Compound & System & Functional & Remark & Work function [eV] \\
\hline
NbS2 & sheet & PBE+D2 & - & 5.3 \\
TiSe2 & sheet, two layers, parallel, Se over a deeper Se & SCAN & - & 5.5 \\
TaSe2 & sheet, two layers, turned 180°, Se over a hollow & PBEsol & - & 5.5 \\
InPN$_{2}$ & 2D slab & r2SCAN & doubtful & 4.2 \\
C & 2D slab, parallel-stacked bilayer with C in the hollow position & r²SCAN+rVV10 & doubtful & 4.3 \\
NbSSe & 2D slab, double layer, 180° relative rotation, Se facing a hollow of the other layer & r2SCAN & doubtful & 6.0 \\